DFT results

| formula | case | functional | remark | result |
|---|---|---|---|---|
| rock-salt BaO with 2 Ca for Ba in 16 formula units | one quasi-random cell, stress-free, space group Fmm2, pseudocubic axes a ≤ b ≤ c, single domain at 0 K and fixed strain | PBEsol | not checked against measurements; functionals disagree on whether it's polar; seems to include a switch that may be irreversible; the cell is polar, so this may be a frozen ferroelectric's response | large-signal permittivity along b over ±1 MV/cm 106; P$_{ind}$ along b at 1 MV/cm 9.26 μC cm⁻²; volumetric capacitive energy density at 1 MV cm⁻¹ along b 2.11 J/cm³ |
| (100) HfF$_{4}$ surface | reaction Hf(CH3CN)* + CH3CN(g) → Hf(CH3CN)2* at a top Hf atom (originally bonded to 6 F), surface area of 1.52 nm² per cell | HSE06-D3(BJ)//r2SCAN+rVV10 | not checked against measurements; a state may be metastable | ligand uptake energy (negative = exothermic) -0.93 eV |